Calculated properties

When cubic NiRhCuIn (space group F$\bar{4}$3m) is calculated with r2SCAN, the states at the Fermi level per eV per atom of its element (Ni 3d) is 0.27, the states at the Fermi level per eV per atom of its element (Rh 4d) is 0.30, the states at the Fermi level per eV per atom of its element (Cu 3d) is 0.13, the states at the Fermi level per eV per atom of its element (In 5s) is 0.030 and the states at the Fermi level per eV per atom of its element (In 5p) is 0.13.
We ran r2SCAN on hexagonal Y$_3$Mg$_3$Rh$_2$Ir (space group P$\bar{6}$2m) and found that its states at the Fermi level per eV per atom of its element (Y 4d) is 0.67, its states at the Fermi level per eV per atom of its element (Rh 4d) is 0.30 and its states at the Fermi level per eV per atom of its element (Ir 5d) is 0.25.
We ran r2SCAN on tetragonal ScZr$_2$Mn (space group I4/mmm) and found that its states at the Fermi level per eV per atom of its element (Sc 3d) is 0.69, its states at the Fermi level per eV per atom of its element (Zr 4d) is 1.13 and its states at the Fermi level per eV per atom of its element (Mn 3d) is 0.35.
When Y2Ni2Al3 (space group C2/m) is calculated with r2SCAN, the states at the Fermi level per eV per atom of its element (Y 4d) is 0.93, the states at the Fermi level per eV per atom of its element (Ni 3d) is 0.43 and the states at the Fermi level per eV per atom of its element (Al 3p) is 0.38.